r²SCAN run on Ca₂PbGe₂ in P4/mbm finished: enthalpy of formation = -0.6 eV/atom
r2SCAN, at 300 K with vibrations run on CaHfN₂ in R3̄m finished: r2SCAN volume at room temperature including vibrational effects = 13.14 Å^3/atom
r²SCAN run on Y4ZrRh5 in P4/mmm, (110) surface finished: work function = 3.6 eV
r²SCAN run on ZrMoGe in Pnma finished: enthalpy of formation = -0.6 eV/atom
HSEsol run on Zn4TeS3 in Pmn21 finished: enthalpy of formation = -0.8 eV/atom
HSE06 run on Hg₃SeS₂ in Cc finished: theoretical smallest valence-to-conduction band separation at the same k-point = 0.14 eV
phonons alone in r2SCAN, at 300 K run on Ti₆C₂N in P4₂/mnm finished: electron mean free path λ at room temperature (r2SCAN, with any SOC correction) = 4.8 nm, intrinsic (phonon-limited) resistivity ρ_e-ph at room temperature (r²SCAN plus SOC correction, if any) = 27.58 μΩ-cm
HSE06 run on Ag₂GaBS₄ in I4̄ finished: theoretical smallest valence-to-conduction band separation at the same k-point = 3.00 eV
HSE06, of the electrons alone, at long wavelengths run on titanium oxysulfate (TiO(SO₄)) in Pnma finished: birefringence Δn = 0.150, refractive index (RI) = 1.823
HSE06 with spin-orbit coupling where it matters, over all directions run on CuIn3Se5 in P1 finished: electron effective mass = 0.13 mₑ
Boltzmann equation in r2SCAN+U run on BaCuCdF7 in P21/c finished: off-diagonal share of the phonon thermal conductivity at room temperature in an r2SCAN+U BTE calculation = 37.48 %, average phonon linewidth-to-frequency ratio at room temperature from the Boltzmann transport equation with r2SCAN+U = 4.86 %
HSE06 run on double perovskite lanthanum magnesium titanate finished: theoretical smallest valence-to-conduction band separation at the same k-point = 5.01 eV, ρ_calc = 6.10 g/cm^3, energy above the convex hull of competing phases = -7 meV atom⁻¹
HSE06 run on yttrium orthoaluminate perovskite, temperature: 300 finished: c-axis κ_l at room temperature obtained by solving the BTE at the HSE06 level = 11.40 W/mK [experimental value: thermal conductivity = 11 W/(m K) (orthorhombic, single crystal, 300 K, undoped)]
HSE06 run on stannite CuZn₂InS₄ finished: theoretical band gap = 2.1 eV
r²SCAN run on Ti₅BSb₃ in P6₃/mcm finished: magnetic moment = 0.0 μ_B/atom
r²SCAN run on Li2HgGeO4 in I-42m finished: theoretical band gap = 1.5 eV
HSE06 run on TlMoF₄ in C2/c finished: HSE06 birefringence at 193 nm = 0.389, 193 nm refractive index calculated with the HSE06 hybrid functional = 2.01
r²SCAN run on Dy₃Pt₅Ga₆ in Pmmn finished: enthalpy of formation = -1.1 eV/atom
LDA run on Y₄SnTe₃ in Cmmm finished: magnetic moment = 0.0 μ_B/atom
r2SCAN+DMFT at 600 K, paramagnetic, with an assumed rate for phonons run on L21 Cu₂MnAl, double counting: following, bands: r2scan, kelvin: 600 finished: DMFT resistivity in the paramagnetic state at 600 K = 114 μΩ-cm, thermopower S (DMFT, PM phase, 600 K) = 14.6 μV K⁻¹
HSE06 run on NiHfCl₆ in P3̄1c finished: theoretical band gap = 4.6 eV
r2SCAN+rVV10 run on rock-salt KCl in Fm-3m finished: enthalpy of formation = -2.3 eV/atom [experimental value: formation enthalpy = -436 kJ/mol, or -2.26 eV/atom (NaCl type)]
r²SCAN run on CsTlCaO₃ in Cmcm finished: ρ_calc = 5.52 g/cm^3, energy above the convex hull of competing phases = 73 meV atom⁻¹, cohesive energy (E_coh) = 3.95 eV/atom
HSEsol run on hafnium carbodiimide (Hf(CN₂)₂) in Pbcn finished: enthalpy of formation = -0.6 eV/atom
AMSET (on r2SCAN's bands) run on orthorhombic GeS in Pnma finished: μ_n (photodiode) = 138.9 cm²/Vs, mobility μ_p of holes in the photodiode material = 30.8 cm²/Vs
r2SCAN+U run on nickel germanate (Ni₂GeO₄) in Pnma finished: ρ_calc = 5.65 g/cm^3, energy above the convex hull of competing phases = 48 meV atom⁻¹
r2SCAN+rVV10 run on Ti₅NbC₅ in C2/m finished: volume per atom = 11 Å^3/atom
derived from displacements and Berry phases for the dielectric response (r2SCAN) run on SrGd2O4 in Pnma finished: lowest IR-active phonon frequency = 53 cm⁻¹
r²SCAN run on Zn₂VO₄ in P4₁22 finished: incompressibility = 180 GPa
HSEsol run on SnNbO₄ in Cm finished: enthalpy of formation = -2.2 eV/atom
r²SCAN run on Ta₇W₅(106) slab in P4/mmm finished: work function = 4.9 eV
r²SCAN run on K₂CuP in Cmcm finished: volume per atom = 26 Å^3/atom